Calculated properties

- VPdS2 (P-6m2): r2SCAN meta-GGA density of states within about 0.2 eV of the Fermi energy 0.594 states/eV per atom, average Fermi velocity 2.970 10⁵ m/s, VRH shear modulus G 55.63 GPa, isotropic Young's modulus in the Voigt–Reuss–Hill (VRH) scheme 144.2 GPa, second-order elastic constant C11 167.4 GPa, second-order elastic constant C12 54.01 GPa
- C12H4F4Cl2O2 (P-1), at 1 GPa: M06-SX calculated minimum direct energy gap 2.788 eV
- Sr2Ca2Sb2Se (I4/mmm): HSE06 hybrid DFT calculated minimum direct energy gap 1.587 eV
- Ge2Si (I4/mmm): MACE-MPA-0 (machine-learned potential) (remark: doubtful) volume per atom 19.5 A^3/atom